Simulation summary

Ag6ZnGa (P-6m2) / HSE06 / theoretical bandgap: 0.00 eV
Mg3Ni2PdGa3 (P-6), uniaxial strain ∥ [11-20]: +2% / vdW-DF / theoretical bandgap: 0.00 eV
CdFe2O4 (Imma) / HSE06 / theoretical bandgap: 2.59 eV; vs experiment: CdFe2O4 (Fd-3m): band gap 2.3 eV (n-type electrode)
LuIrAl (P-62m), -3.6% biaxial strain in the (0001) plane / HSE12s+SOC / theoretical bandgap: 0.00 eV
Nb2Co3Al (P4/mmm), (110)-plane biaxial strain: +4.5%, cell clamped out of plane / GGA-PBEsol / theoretical bandgap: 0.00 eV
B2 RhAl (Pm-3m), ε_biax = +1% in the (110) plane / AM05 / theoretical bandgap: 0.00 eV
Cs3MoO3Br3 (R3) / HSEsol / theoretical bandgap: 3.87 eV
Co3Ni (P-6m2), external pressure of 16 GPa / PBEsol+DMFT / theoretical bandgap: 0.00 eV
MgLa2TiO6 (R-3) / evGW0@PBEsol / theoretical bandgap: 6.10 eV
Ga4AlBAs6 (P3m1), -1% biaxial strain in the (11-20) plane / HSE06 / theoretical bandgap: 0.68 eV
LiMgAu8Zn2Ga4 (I4/mmm) / r²SCAN / theoretical bandgap: 0.00 eV
Ru3IrCo3 (R3m) / GGA-PBEsol / theoretical bandgap: 0.00 eV
Ga3N2As (R32) / TASK / theoretical bandgap: 2.74 eV
CoAl2SO8 (Cmmm), ε_biax = -0.8% in the (001) plane / PBEsol+DMFT / theoretical bandgap: 0.53 eV
Ta6CrMo5 (Immm), (010)-plane biaxial strain: +3%, cell clamped out of plane / GGA-PBEsol / theoretical bandgap: 0.00 eV
TaRu2In (Fm-3m), shear strain of +6.75% between the [110] and [001] directions / HSE06 / theoretical bandgap: 0.00 eV
Hf2TaS4Se2 (Cm), keeping the Hf2VS4Se2 lattice / rev-vdW-DF2 / theoretical bandgap: 0.00 eV
NpSn3 (Pm-3m) / HSE06 / theoretical bandgap: 0.00 eV; vs experiment: band gap 0 eV (a metal, no gap)
La2Au3Al4Ge (P-4m2), uniaxial strain ∥ [100]: -2% / vdW-DF-cx / theoretical bandgap: 0.00 eV
C4H5F2NO2 (P21/c), external pressure of 4.5 GPa / Hartree-Fock / theoretical bandgap: 15.76 eV
C10H12Cl2AgN4O2 (P-1), external pressure of 1.5 GPa / SOGGA / theoretical bandgap: 0.00 eV
Sc5InTe4 (I4/m), external pressure of 0.5 GPa / HSE06 / theoretical bandgap: 0.00 eV
Au2SnSb (P4/mmm), -0.8% uniaxial strain along [110] / HSE06 / theoretical bandgap: 0.00 eV
NaAlS2 (R3m) / vdW-DF-C09 / theoretical bandgap: 2.47 eV
HfZrTi2Pd4Cu4Al4 (I-42m) / r²SCAN / theoretical bandgap: 0.00 eV
Mg5S3Se2 (Immm) / evGW0@PBEsol / theoretical bandgap: 3.24 eV
InGa4PAs4 (R3m), at 6 GPa / GGA-PBEsol / theoretical bandgap: 0.41 eV
TiSHCl (R3m), (0001)-plane biaxial strain: +1.6%, cell clamped out of plane / B1WC / theoretical bandgap: 2.19 eV
GdPd2Al3 (P6/mmm) / WC / theoretical bandgap: 0.00 eV
Mg2SnZnO4 (P2/m), at 4 GPa / HSE06 / theoretical bandgap: 1.10 eV
VPSe (Immm), ε_biax = +1.5% in the (001) plane / GGA-PBEsol / theoretical bandgap: 0.00 eV
YAlCO (R-3m) / HSE06 / theoretical bandgap: 1.28 eV